Calculated properties

r2SCAN+rVV10 predicts that the (111) face of pyrochlore Hf2La2O7 (space group Fd-3m) has a surface energy of 1.38 J/m2.